When Y2SSe2 (Immm) is calculated with LDA, the calculated smallest valence-to-conduction band gap at the same k-point is 1.302 eV. When tetragonal TaWGeSi$_{3}$ (P4mm) (+1.6% biaxial strain in the (100) plane, other dimensions held) is calculated with r2SCAN (remark: without LO-TO splitting), the highest-frequency Γ mode without LO–TO splitting is 365 1/cm. When ThSF2 (Pmmn) is calculated with HSE06, the wavenumber of the lowest-lying optical phonon at the Brillouin zone centre (negative if imaginary) is 69.61 1/cm. When tetragonal Rh$_{2}$CoAl$_{3}$ (P4/mmm) is calculated with PBEsol, the magnetization M is 0.04 μ_B/atom. When InAu2Sb (P1) is calculated with mBEEF, the density of states N(E) averaged over approximately E$_{F}$ ± 0.4 eV is 0.379 states/eV per atom. When hexagonal BiSeBr (P6$_{3}$mc) is calculated with rev-vdW-DF2, the V/N is 31.7 Å³ per atom. We ran PBEsol on Y4Au3Li (P4/mmm) (-1.2% biaxial strain in the (001) plane) and found that its wavenumber of the lowest-lying optical phonon at the Brillouin zone centre (negative if imaginary) is 39.83 1/cm. When OsPdP (F-43m) is calculated with HSE06, the calculated VBM–CBM gap is 0.00 eV. When tetragonal MgZnC$_{4}$N$_{4}$S$_{4}$ (I$\bar{4}$) is calculated with r²SCAN0, the V/N is 21.9 Å³ per atom. We ran LDA on V5Pd (Cmmm) and found that its density of states N(E) averaged over approximately E$_{F}$ ± 0.2 eV is 0.931 states/eV per atom. When tetragonal ZnTl$_{2}$Se$_{4}$ (I$\bar{4}$2m) is calculated with LC-ωPBE, the calculated smallest valence-to-conduction band gap at the same k-point is 4.874 eV. When orthorhombic RuCu$_{3}$ (Pmmm) is calculated with HISS, the density of states N(E) averaged over approximately E$_{F}$ ± 0.2 eV is 0.370 states/eV per atom and the Fermi-surface average of v$_{F}$ is 6.800 10⁵ m/s. When rhombohedral Cd$_{3}$Zn$_{4}$Se$_{7}$ (R3m) (+1% biaxial strain in the (0001) plane) is calculated with r2SCAN (remark: without LO-TO splitting), the highest-frequency Γ mode without LO–TO splitting is 237 1/cm. We ran AM05 on monoclinic Rb$_{2}$NaInI$_{4}$ (P2/m) and found that its calculated smallest valence-to-conduction band gap at the same k-point is 2.911 eV. We ran PBEsol on trigonal In$_{4}$Al$_{2}$PSb$_{5}$ (P3m1) (remark: without LO-TO splitting) and found that its highest-frequency Γ mode without LO–TO splitting is 321 1/cm. We ran LDA on tetragonal ordered In$_{0.2}$Al$_{0.8}$Sb (I$\bar{4}$m2) (-2.4% biaxial strain in the (001) plane) and found that its calculated VBM–CBM gap is 0.86 eV. When cubic HfRu$_{3}$B (Pm$\bar{3}$m) is calculated with HSE06 (remark: without LO-TO splitting), the highest-frequency Γ mode without LO–TO splitting is 655 1/cm. When monoclinic CsNaZnO$_{2}$ (C2/c) is calculated with r2SCAN, the V/N is 16.5 Å³ per atom. We ran HSE06 on TiRuAgPt (Pmmm) and found that its density of states N(E) averaged over approximately E$_{F}$ ± 0.2 eV is 0.639 states/eV per atom and its Fermi-surface average of v$_{F}$ is 3.741 10⁵ m/s. We ran HSE06 on tetragonal TiAg$_{2}$ (I4/mmm) and found that its magnetization M is 0.27 μ_B/atom. We ran SevenNet-l3i5 (machine-learned potential) on orthorhombic Sc$_{3}$GaO (Pmmm) and found that its E$_{f}$ is -1.47 eV atom⁻¹. We ran r2SCAN on rhombohedral LuCoH$_{6}$ (R$\bar{3}$m) (+2.25% biaxial strain in the (0001) plane, other dimensions held) and found that its ⟨d$_{NN}$⟩ is 1.611 angstrom, its d$_{min}$(Lu–first shell) is 2.363 angstrom and its distance from lutetium to the furthest atom in its first coordination sphere is 2.363 angstrom. We ran r2SCAN on monoclinic La$_{6}$Sb$_{3}$Se$_{2}$S (C2/m) (+3% uniaxial strain along [010], other dimensions held) and found that its ⟨d$_{NN}$⟩ is 3.134 angstrom, its d$_{min}$(La–first shell) is 3.091 angstrom and its distance from lanthanum to the furthest atom in its first coordination sphere is 3.260 angstrom. We ran PET-OMAD-S (machine-learned potential) on tetragonal AgCd$_{2}$AlTe$_{4}$ (I$\bar{4}$2m) (-1.5% biaxial strain in the (001) plane) (remark: without LO-TO splitting) and found that its highest-frequency Γ mode without LO–TO splitting is 300 1/cm.